crystal, space group, system, theory, remark, result, experiment
SrCaSn2O6, Fm-3m, -, GGA-PBE, doubtful, harmonic average of the effective mass of holes over crystal directions 1.033 m0, -
AlTaZrC, P-6m2, "substitutional hafnium on the zirconium site (Hf_Zr), 25% Hf doping", optB88-vdW, -, DOS within ~0.4 eV of EF 0.335 states/eV per atom, -
In3AsSb2, Imm2, "(010) facet, 20.3 Å thick film", MACE-MPA-0 (machine-learned potential), -, surface energy γ 0.4 J m⁻², -
BP, -, sheet, HSE06 hybrid DFT, -, calculated VBM–CBM gap 1.4 eV, -
SiC, R-3m, "(11-20) surface, 10.8 Å film", GGA-PBEsol, -, work function 4.9 eV, SiC (phase not stated): work function = 3.5 eV (thermionic emission)
Al10WNb, P312, "neutral vacancy on the aluminum sublattice (V_Al) (site 4 of 5), 36-atom simulation cell", GGA-PBE, "doubtful: the average over energy may be far from the value at the Fermi level itself, and can even change the other way", DOS within ~0.4 eV of EF 0.436 states/eV per atom, -
HfNiSi4, R-3m, "(11-20) surface, 5.5 Å film", GGA-PBEsol, -, surface energy γ 1.7 J m⁻², -
cubic ZnTe, -, "(110) facet, 17.3 Å thick film", BLYP+U, doubtful: it includes the strain energy of another functional's geometry, surface energy γ 0.1 J m⁻², "surface energy = 0.56 J/m² ((110) face, fracture energy, fracture experiments)"